Calculated properties

Within DFT (r2SCAN), one H sitting in an O vacancy of amorphous Sn-Zn oxide having Sn:Zn = 1:1 (remark: a learned potential made the glass; not checked against measurements) is found to have a standard deviation over sites of the reaction energy per H of filling the vacancy from H2 gas (charge 0 when empty and +1 when filled, Fermi level at the conduction band minimum) of 0.41 eV and a standard deviation over sites of the reaction energy per H of filling the vacancy from H2 gas (charge +2 when empty and +1 when filled, Fermi level at the conduction band minimum) of 0.33 eV.
an O vacancy holding one H in amorphous Sn-Zn oxide (Sn:Zn = 2:1) was studied in DFT (r2SCAN) (remark: a learned potential made the glass; not checked against measurements), where its standard deviation over sites of the reaction energy per H of filling the vacancy from H2 gas (charge 0 when empty and +1 when filled, Fermi level at the conduction band minimum) equals 0.47 eV and its standard deviation over sites of the reaction energy per H of filling the vacancy from H2 gas (charge +2 when empty and +1 when filled, Fermi level at the conduction band minimum) equals 0.31 eV.